crystal; space group; theory; result; experimental value
magnesium boron nitride (Mg3BN3); P63/mmc; r2SCAN meta-GGA; "density 2.39 g/cm³; E_coh per atom 4.63 eV/atom"; density 2.4 g/cm³ (hexagonal, Mg3BN3(I), low-pressure phase, calculated from lattice parameters)
auricupride (Cu3Au); -; r2SCAN meta-GGA; "density 12.36 g/cm³; energy relative to the most stable decomposition products -10 meV/atom; E_coh per atom 3.82 eV/atom; density of states at the Fermi level 0.26 per eV per atom"; -
Ba2TiOF6; Cc; r2SCAN meta-GGA; "density 4.82 g/cm³; E_coh per atom 5.62 eV/atom"; -
Ag3GeTe4; I-42m; r2SCAN+rVV10; "density 6.17 g/cm³; energy relative to the most stable decomposition products 26 meV/atom; E_coh per atom 2.99 eV/atom; density of states at the Fermi level 0.59 per eV per atom"; -
LiSiB; P63mc; r2SCAN meta-GGA; "density 2.45 g/cm³; energy relative to the most stable decomposition products 110 meV/atom; E_coh per atom 4.24 eV/atom"; -
trisulfane (H2S3); Fdd2; r2SCAN+D4; "density 1.74 g/cm³; energy relative to the most stable decomposition products 57 meV/atom"; -
Sr2Pt3Si5; Ibam; r2SCAN meta-GGA; "density 8.26 g/cm³; energy relative to the most stable decomposition products -2 meV/atom; E_coh per atom 5.24 eV/atom; density of states at the Fermi level 0.28 per eV per atom"; -
LiAg2Cl3; Cmc21; r2SCAN meta-GGA; "density 3.75 g/cm³; energy relative to the most stable decomposition products 30 meV/atom; E_coh per atom 2.96 eV/atom"; -
C3H9O3NS; P212121; r2SCAN+D4; "density 1.63 g/cm³; energy relative to the most stable decomposition products 129 meV/atom"; -
HfTaC2; R-3m; r2SCAN meta-GGA; "density 13.58 g/cm³; energy relative to the most stable decomposition products -13 meV/atom; E_coh per atom 8.32 eV/atom; density of states at the Fermi level 0.27 per eV per atom"; Ta0.5Hf0.5C (alloy, rock salt, Fm-3m): density 13.6 g/cm³ (X-ray diffraction)
Sm; Fm-3m; r2SCAN meta-GGA; "density 7.37 g/cm³; density of states at the Fermi level 1.24 per eV per atom"; Sm (R-3m): density 7.48 g/cm³ (293 K)
Ti5Te8; C2/m; r2SCAN meta-GGA; "density 6.12 g/cm³; energy relative to the most stable decomposition products -9 meV/atom; E_coh per atom 4.05 eV/atom; density of states at the Fermi level 0.36 per eV per atom"; -
BaSeF; Cmce; r2SCAN+rVV10; "density 5.17 g/cm³; energy relative to the most stable decomposition products 26 meV/atom; E_coh per atom 4.86 eV/atom"; -
FeCo3Ga4; Im-3m; OFR2; "density 9.28 g/cm³; density of states at the Fermi level 0.26 per eV per atom"; -
Ca5Y3Se8; R-3m; r2SCAN+rVV10; "density 4.62 g/cm³; energy relative to the most stable decomposition products 15 meV/atom; E_coh per atom 5.07 eV/atom; density of states at the Fermi level 0.33 per eV per atom"; -
MnPt5; Cmmm; r2SCAN meta-GGA; "density 18.89 g/cm³; energy relative to the most stable decomposition products -4 meV/atom; E_coh per atom 5.63 eV/atom; density of states at the Fermi level 0.77 per eV per atom"; -